* polar orthorhombic (Pca21) ZrO2 with Ti on 6.25% of the cation sites, (001) film at +1% biaxial strain, one quasi-random Zr30Ti2O64 cell, uniform polarization reversal with the polar and spacer layers swapping roles: LDA (remark: the same calculation in r2SCAN+rVV10 missed its lab check; real films switch at far lower fields) intrinsic coercive field from max. dE/dP along the path, forward switching 25.1 MV/cm, intrinsic coercive field for backward switching, from the steepest slope of the energy path 21.1 MV/cm